Simulation summary

We ran HSE06 on r2SCAN geometries on an O atom (of a hydroxyl; neighbours Ga at 1.92 Å (which has 4 O), Ga at 1.95 Å (5 O); H at 0.993 Å; 0.99 Å from the defect) at interstitial H (charge +1; as a hydroxyl; nearest metals Ga at 2.3 Å, Ga at 2.4 Å, Ga at 2.7 Å, Ga at 2.9 Å and Ga at 3.0 Å) in amorphous Ga-Zn oxide (Ga:Zn = 5:1) (remark: such values missed their lab check; a learned potential made the glass) and found that its ¹⁷O quadrupole coupling C_Q (eQV_zz/h) is 6.03 MHz and its EFG asymmetry parameter η is 0.40.

When an O atom (bonded to 2 In, 1 Ga and 1 Zn at 1.95 to 2.27 Å) in amorphous In-Ga-Zn-O (In:Ga:Zn = 5:1:6) (pristine structure from quench run 6) is calculated with r2SCAN meta-GGA (remark: such values missed their lab check; a learned potential made the glass; the sign means little, as η is near 1), the ¹⁷O quadrupole coupling C_Q (eQV_zz/h) is 2.21 MHz and the EFG asymmetry parameter η is 0.91.